V-Mo-Fe compound VMoFe [P4/nmm], keeping the VCrFe lattice; PBEsol+DMFT; maximum long-time d-shell magnetic moment in the paramagnetic phase 0.791 μ_B; largest instantaneous d-shell moment m<sub>inst</sub> 1.870 μ_B; quasiparticle mass renormalisation 1.972
manganese carbide Mn<sub>5</sub>C<sub>3</sub> [I4/mcm]; PBEsol+DMFT; maximum long-time d-shell magnetic moment in the paramagnetic phase 0.524 μ_B; largest instantaneous d-shell moment m<sub>inst</sub> 2.037 μ_B; quasiparticle mass renormalisation 1.590
MoPt3Co2 [P-6m2]; PBEsol+DMFT; maximum long-time d-shell magnetic moment in the paramagnetic phase 1.406 μ_B; largest instantaneous d-shell moment m<sub>inst</sub> 1.833 μ_B; quasiparticle mass renormalisation 3.307
Co-Pd compound CoPd<sub>2</sub> [Immm]; PBEsol+DMFT; maximum long-time d-shell magnetic moment in the paramagnetic phase 1.863 μ_B; largest instantaneous d-shell moment m<sub>inst</sub> 1.986 μ_B
ordered MnSi<sub>0.5</sub>Ge<sub>0.5</sub> [P2<sub>1</sub>], -1.6% (001) biaxial strain; PBEsol+DMFT; maximum long-time d-shell magnetic moment in the paramagnetic phase 0.768 μ_B; largest instantaneous d-shell moment m<sub>inst</sub> 2.020 μ_B; quasiparticle mass renormalisation 1.916
Pt-Pd compound Pt<sub>7</sub>Pd [Fm-3m], +1.5% (001) biaxial strain; PBEsol+DMFT; maximum long-time d-shell magnetic moment in the paramagnetic phase 0.104 μ_B; largest instantaneous d-shell moment m<sub>inst</sub> 0.762 μ_B; quasiparticle mass renormalisation 1.021
potassium pentachlorooxomolybdate(V) [I4mm]; PBEsol+DMFT; maximum long-time d-shell magnetic moment in the paramagnetic phase 0.932 μ_B; largest instantaneous d-shell moment m<sub>inst</sub> 1.740 μ_B
manganese aluminum telluride Mn<sub>3</sub>AlTe<sub>6</sub> [Pm], 3 GPa; PBEsol+DMFT; maximum long-time d-shell magnetic moment in the paramagnetic phase 3.496 μ_B; largest instantaneous d-shell moment m<sub>inst</sub> 3.656 μ_B
strontium rhodium platinum silicide Sr<sub>2</sub>RhPtSi<sub>2</sub> [P-4m2]; PBEsol+DMFT; maximum long-time d-shell magnetic moment in the paramagnetic phase 0.051 μ_B; largest instantaneous d-shell moment m<sub>inst</sub> 1.146 μ_B; quasiparticle mass renormalisation 1.015
Ti<sub>2</sub>CrCoPt<sub>2</sub>Al<sub>2</sub> [Pmmm], uniaxial strain ε = -0.75% along [100]; PBEsol+DMFT; maximum long-time d-shell magnetic moment in the paramagnetic phase 0.516 μ_B; largest instantaneous d-shell moment m<sub>inst</sub> 1.855 μ_B; quasiparticle mass renormalisation 1.555
Mn-Fe-Ni compound Mn<sub>2</sub>Fe<sub>5</sub>Ni [P4mm]; PBEsol+DMFT; maximum long-time d-shell magnetic moment in the paramagnetic phase 2.845 μ_B; largest instantaneous d-shell moment m<sub>inst</sub> 3.199 μ_B
Mn3Fe3PtCo [P4mm], +1.5% biaxial strain in the (001) plane; PBEsol+DMFT; maximum long-time d-shell magnetic moment in the paramagnetic phase 1.395 μ_B; largest instantaneous d-shell moment m<sub>inst</sub> 2.362 μ_B; quasiparticle mass renormalisation 2.721
Lu4Sc2RhO12 [P1]; PBEsol+DMFT; maximum long-time d-shell magnetic moment in the paramagnetic phase 1.898 μ_B; largest instantaneous d-shell moment m<sub>inst</sub> 2.319 μ_B
lithium titanium selenide LiTiSe<sub>2</sub> [P-3m1], 4 GPa; PBEsol+DMFT; maximum long-time d-shell magnetic moment in the paramagnetic phase 0.295 μ_B; largest instantaneous d-shell moment m<sub>inst</sub> 1.575 μ_B; quasiparticle mass renormalisation 1.326
V<sub>3</sub>CP [Cmcm]; PBEsol+DMFT; maximum long-time d-shell magnetic moment in the paramagnetic phase 0.183 μ_B; largest instantaneous d-shell moment m<sub>inst</sub> 1.817 μ_B; quasiparticle mass renormalisation 1.234
Ag<sub>2</sub>Sb<sub>2</sub>MnSe<sub>6</sub> [C2], ordering with C2 symmetry, 44% of pairs unlike; PBEsol+DMFT; maximum long-time d-shell magnetic moment in the paramagnetic phase 4.228 μ_B; largest instantaneous d-shell moment m<sub>inst</sub> 4.307 μ_B